* CuSe2Cl in P21/c, sheet, 2 layers: r2SCAN+D3(BJ) electron affinity 4.9 eV
* lanthanum cobalt germanide La2CoGe2 in C2/m: r2SCAN+rVV10 density of states within about 0.4 eV of the Fermi level 0.750 states/eV per atom
* W2Au10Zn3Pd in Amm2: MACE-MPA-0 (machine-learned potential) energy of formation 0.2 eV per atom
* (0 1 0)-oriented intermetallic TiMo11 surface in Cmmm, 19.9 Å film: vdW-DF3-opt1 density of states within about 0.2 eV of the Fermi level 0.681 states/eV per atom
* (1 1 0)-oriented intermetallic Ru2CoCuAl2 surface in P4/mmm, 8.2 Å film: DFT-HSE06 density of states within about 0.2 eV of the Fermi level 0.398 states/eV per atom
* B2 PdIn, Ti substituting for In (Ti_In), 1 in 16: PET-OMat-S (machine-learned potential) substitution energy -0.2 eV
* ruthenium nickel silicide RuNi3Si4 in R3, neutral O interstitial (O_i), 32-atom cell: AM05 density of states within about 0.4 eV of the Fermi level 0.268 states/eV per atom
* Mn10B4GaGe in I422: DFT-PBEsol volume 10 Å³ per atom
* Sr3Cu2Sn4 in C2/m, (110) surface, 8.5 Å film: vdW-DF-cx (remark: doubtful: it includes the strain energy of another functional's geometry) surface energy 0.9 J/m²
* CaLaS2, (110) film, about 12 Å thick ({100} on the underlying cubic axes), with Mg for the outermost Ca: DFT-PBEsol density of states within about 0.2 eV of the Fermi level 0.401 states/eV per atom
* palladium nickel telluride Pd2NiTe6 in C2/m: DFT-PBEsol lowest optical phonon at the zone centre (negative if imaginary) 45.58 cm⁻¹
* hafnium platinum oxide HfPt2O6 in P-31m, neutral Pt vacancy defect (Vac_Pt), 27-atom cell, from the pure elements: OFR2 (remark: doubtful: it includes the strain energy of another functional's geometry) defect formation energy 4.3 eV
* (1 0 0)-oriented intermetallic Sc2Au2Zn3 surface in C2/m, 4.4 Å film: DFT-PBEsol density of states within about 0.2 eV of the Fermi level 0.794 states/eV per atom
* hafnium titanium vanadium oxide Hf2TiVO8 in Pmmm: optB86b-vdW+U+SOC density of states within about 0.4 eV of the Fermi level 0.229 states/eV per atom, largest spin moment on one atom 1.015 μB, largest orbital moment on one atom, in size 0.031 μB
* copper iodide in P-3m1: v2-sregTM hole mass (harmonic mean over directions) 0.762 m_e [measured: CuI (F-43m): hole mass 1.4 m_e (from emission band temperature shift, exciton-electron collision emission)]
* LaH2Cl, neutral La vacancy defect (Vac_La) in a sheet, 72-atom cell, from the pure elements: WC (remark: doubtful: it includes the strain energy of another functional's geometry) defect formation energy 8.9 eV